Computed values

compound  space group  system  theory  remark  result
cubic Lu3InS  #221  -  optB86b-vdW  -  formation energy -0.82 eV per atom
monoclinic Zn2SnGe2O8  #12  -  rigid-ion Morse (force field)  doubtful: the cell and its end members may not have kept one structure  energy of mixing from Zn2Ge3O8 and Zn2Sn3O8 in the C2/m structure 34.75 meV/atom
orthorhombic HfZr4  #71  -1% biaxial strain in the (010) plane  PET-MAD-S 1.6 (machine-learned potential)  -  energy relative to the unstrained cell 2.348 meV/atom; mean in-plane stress, positive in tension -1.719 GPa
NbPSe  Immm  -  PBEsol  -  lowest optical phonon at the zone centre (negative if imaginary) 141.8 cm⁻¹
hexagonal Co2Si  #189  -  revTPSS  -  density of states within about 0.2 eV of the Fermi level 0.594 states/eV per atom; spin polarisation near the Fermi level -44.01 %; largest spin moment on one atom 1.204 μB
VW  Fd-3m  -  optPBE-vdW  -  volume 14.9 Å³ per atom
rhombohedral Pb3Sn2SeTe4  #166  +1.6% biaxial strain in the (11-20) plane  HSE06  -  calculated band gap 0.56 eV
rhombohedral V2IrC  #160  +1% uniaxial strain along [11-20], other dimensions held  HSE06  -  calculated band gap 0.00 eV
monoclinic AgCd2InSe4  #8  -  PBEsol  -  calculated band gap 0.00 eV
triclinic Li2ScTlS2Se2  #1  -  PBEsol  -  bulk modulus 34 GPa
tetragonal TaFePtPd  #119  -1% biaxial strain in the (001) plane  PET-OMat-S (machine-learned potential)  -  volume 14.8 Å³ per atom
monoclinic In5P2As3  #8  -  GFN1-xTB (tight binding)  -  lowest optical phonon at the zone centre (negative if imaginary) 26.06 cm⁻¹